DFT results

TmTaO4 in P2/c, (010) surface
functional: the study of adsorption in HSE06 (starting from r2SCAN's structures)
adsorption energy of OH by HSE06: 2.29 eV